Task: estimate the detailed balance with unit sticking on optB88-vdW//rev-vdW-DF2 result for HCN adsorbed on Al-terminated γ-TiAl(110) (remark: the same calculation in rev-vdW-DF2 missed its lab check on binding energies).
Answer: log10(k_des/s⁻¹) at 200 °C -9.4, log10(k_des/s⁻¹) at 300 °C -4.8 and log10(k_des/s⁻¹) at 400 °C -1.6